Computed values

compound, system, functional, remark, result
amorphous phase of In-Ga-Zn-O with 1:4:1 cation stoichiometry, "O atom (bonded to 3 Ga at 1.84 to 1.98 Å), defect-free, quenched sample 8", LAK on r2SCAN geometries, such values missed their lab check; a learned potential made the glass, quadrupole coupling C_Q of ¹⁷O 5.29 MHz
amorphous Ga-Zn oxide (Ga:Zn = 5:1), "O atom (bonded to 3 Ga; 3.33 Å from the defect) at interstitial H (charge -1; as a hydroxyl; nearest metals Ga at 2.4 Å, Ga at 2.5 Å, Ga at 2.6 Å, Ga at 2.6 Å and Ga at 2.9 Å)", r²SCAN, such values missed their lab check; a learned potential made the glass; metals trap two of the electrons; includes a lasting rearrangement of the glass, quadrupole coupling C_Q of ¹⁷O 5.05 MHz; field-gradient asymmetry η 0.70
amorphous In-Ga-Zn oxide (In:Ga:Zn = 3:1:2), "O atom (bonded to 4 In and 1 Zn; to 3 In and 1 Zn without the defect; 3.17 Å from the defect) at an O vacancy (charge +2; the missing O was bonded to 4 In; nearest metals In at 2.3 Å, In at 2.4 Å, In at 2.5 Å, In at 2.6 Å and Ga at 3.5 Å)", HSE06 on r2SCAN geometries, such values missed their lab check; a learned potential made the glass, quadrupole coupling C_Q of ¹⁷O -1.97 MHz
non-crystalline In-Zn oxide of metal composition In:Zn = 5:1, "O atom (bonded to 2 In and 1 Zn; 2.81 Å from the defect) at an O vacancy (charge 0; the missing O was bonded to 3 In; nearest metals In at 1.8 Å, In at 1.9 Å, In at 2.2 Å, Zn at 3.4 Å and Zn at 3.5 Å)", HSE06 on r2SCAN geometries, such values missed their lab check; a learned potential made the glass; it may ionize in a larger cell; includes a lasting rearrangement of the glass, quadrupole coupling C_Q of ¹⁷O 4.50 MHz